Computed values

Formula  Symmetry  Case  Theory  Remark  Result
an isolated pair of neutral Be and Re atoms  -  lowest electronic state found, relative to the separate atoms  scalar-relativistic LDA  not checked against measurements; lacks spin-orbit coupling, which matters here  potential energy of interaction with the atoms 1.3 Å apart 7.607 eV; potential energy of interaction with the atoms 1.4 Å apart 4.250 eV; potential energy of interaction with the atoms 1.5 Å apart 1.927 eV; potential energy of interaction with the atoms 1.6 Å apart 0.368 eV; potential energy of interaction with the atoms 1.8 Å apart -1.138 eV; potential energy of interaction with the atoms 2 Å apart -1.370 eV
amorphous InGaZnO4  -  Ga atom (neighbours O at 1.79, 1.85, 1.88 and 1.92 Å; nearest metal Ga at 3.09 Å; 2.33 Å from the defect) at interstitial H (charge +1; as a hydroxyl; nearest metals Zn at 2.2 Å, Ga at 2.3 Å, In at 2.4 Å, In at 2.6 Å and Zn at 2.7 Å)  HSE06 ΔSCF on r2SCAN geometries  not checked against measurements; a learned potential made the glass; without the cell's charged background, about 0.2 eV higher per unit of positive charge  core-electron binding energy shift ΔCEBE of Ga 2p from the Ga mean in the defect-free film 0.66 eV
gas-phase reaction SiH2(NHtBu)2 + H2O → SiH2(NHtBu)(OH) + tBuNH2  -  -  transition-state theory on ωB97M(2)//PBE0-D3(BJ)  not checked against measurements; the barrier from the reactants' complex may be much higher  log10 k_eff (s⁻¹) per molecule at 100 Pa co-reactant pressure and 200 °C -6.6; log10 k_eff (s⁻¹) per molecule at 100 Pa co-reactant pressure and 300 °C -5.1; log10 k_eff (s⁻¹) per molecule at 100 Pa co-reactant pressure and 400 °C -4.0
hydroxylated m-HfO2(-111) with terminal and bridging OH coverages of 2.3 and 2.3 nm⁻²  -  surface Hf atom (bonded to 6 O, and to Cl of the adsorbate; 1.6 Å below the adsorbate-free surface's top heavy atom; one of 2 alike) beside the adsorbed product of the step O-H* + TaCl5 → O-TaCl4* + HCl, coverage 0.76 per nm²  HSE06 ΔSCF on r2SCAN+rVV10 geometries  its lab check passed, but had no case like this; its calibration, in a metal, may not carry over; the product may have lower forms; less sure for a transition metal in a compound  Hf 4f7/2 binding energy (referenced to the vacuum level of the adsorbate-free surface, calibrated to one measured line) 21.56 eV
reaction Rh(CH2CHCH2)(CO)2(g) + 2 H2O(g) → Rh(s) + 2 CO2(g) + 3/2 C2H2(g) + 3 H2(g)  -  -  CCSD(T) with measured sublimation enthalpies  -  enthalpy change of the reaction at 298 K 2.61 eV
K2SrIn7  Cmcm  r2SCAN structure, axes a < b < c  HSE06 + Boltzmann transport with a constant mean free path  the same calculation in r2SCAN missed its lab check  apparent carrier conc. n_Hall at 295 K (from magnitude of avg. R_H) 1.01 ×10²² cm⁻³; Hall mobility per nm of mean free path at 295 K 1.44 cm2/V·s
the gas-phase ion-pair formation e⁻ + RhCl(CO) → RhCl⁻ + CO⁺ + e⁻  -  -  r2SCAN-D4//ωB97X-D3(BJ)  not checked against measurements; a ground state's spin is unsure  0 K thermochemical threshold energy 14.57 eV
bcc Mo(110)/C/bcc Mo(110) junction with 12.5 C atoms per nm²  -  listed from the bottom up, close-packed rows parallel  DFT-r2SCAN  an idealized interface; a lower structure may exist  Bader charge transfer per unit area, C (positive when the C donates electrons) -18.5 e/nm²
orthorhombic Ta3N5  -  Zn_Ta, on the 8f site with 6 N neighbours at a mean 2.09 Å  r2SCAN with HSE06 band edges  -  charge-state transition level (+/0) referenced to the VBM 0.97 eV; charge-state transition level (+/0) under the CBM 1.30 eV
β-Si3N4(0001) with 6.0 NH2 and 6.0 NH per nm²  -  band of the N-H stretch of hydrogen-bonded NH bonded to two Si (2 modes per cell) at the reacting site after the step N-H* + SiMe2(NMe2)2 → N-SiMe(NMe2)2* + CH4, 1.5 nm² cell  r2SCAN+rVV10  the product may have lower forms  mean internuclear distance r of the bonds taking part in the stretch 1.024 Å; Cartesian spring constant between the bonded atoms along the internuclear axis 36.7 eV/Å²; H···N hydrogen bond distance 2.07 Å
antipolar Pbca phase of ZrO2 with Cr substituted on 6.25% of the cation sites and 1.56% of the O sites vacant for charge compensation  -  stress-free, one quasi-random Zr30Cr2O63 cell  r2SCAN+rVV10  -  volume/cation 33.36 Å³; spin-only net moment per cell, calculation started from ferromagnetic alignment 6 μ_B
cassiterite (SnO2)  -  In_Sn, charge -1  DFT-PBEsol  -  on-site IFC of In (softest axis) 12.3 eV/Å²; In self-force constant in the principal direction of intermediate stiffness 17.7 eV/Å²; on-site force constant of In along the stiffest direction 23.7 eV/Å²